HSE06 on r2SCAN geometries predicts that an O atom (neighbours Ga at 1.82 Å (which has 3 O), Zn at 1.94 Å (4 O), In at 2.14 Å (6 O); 2.84 Å from the defect) at an O vacancy (charge +1; the missing O was bonded to 3 Ga; nearest metals Ga at 1.7 Å, Ga at 2.0 Å, Ga at 2.1 Å, Ga at 2.8 Å and Ga at 3.4 Å) in amorphous InGaZnO_x (In/Ga/Zn molar ratio 1/4/1) (remark: not checked against measurements; a learned potential made the glass; this form is never the stable one in HSE06) has a Fermi contact coupling A$_{iso}$ of ¹⁷O of -51.7 MHz, a smallest-magnitude ¹⁷O A-tensor principal component of -41.7 MHz, a ¹⁷O HFC tensor principal value of intermediate magnitude of -41.8 MHz and a principal value of A(¹⁷O) with the largest magnitude of -71.7 MHz.
transition-state theory on HSE06-D3(BJ)//r2SCAN+rVV10 gives the reaction MoCl5 → MoCl4* + Cl* at a full inhibitor layer of acetic acid (bound by AcOH + OH* → C2H3O2* + H2O; 5.7 per nm²), less one molecule per cell, on wurtzite CoO(0001) with 5.7 bridging OH per nm² (a model of native cobalt oxide) (at a gas pressure of 10 Pa, in a 1.40 nm² simulation cell) (remark: not checked against measurements; from a constrained structure, not a true saddle; in the adsorbed product the ligand only bridges to the surface; its electronic state is in doubt; other bonds change too; the rate leaves out the wait in a deeper state, so may be far too fast; the top may be a constrained point on the way into the layer; with estimated vibrations) a log10 of the rate constant of the reverse reaction in s⁻¹ at 400 °C of -8.6.
HISS predicts that chlorine incorporated in place of oxygen in an amorphous In-Zn-O network (In-to-Zn ratio of 1 to 2) (oxygen site, original nearest neighbors: Zn 1.88 Å, In 2.03 Å, In 2.05 Å) (remark: a learned potential made the glass; not checked against measurements; one site in one model; the ion has left its site, so it's more like an interstitial near a neutral vacancy; includes a lasting rearrangement of the glass) has a transition level ε(+1/-1) measured down from the CBM of -0.24 eV.
r2SCAN+rVV10 predicts that HfCp(NMe2)3 adsorbed on bare W(110) (undissociated, 0.88 molecules/nm²) has a q$_{ads}$ (Bader, net) of -0.46 e and a Δφ upon adsorption of -1.86 eV.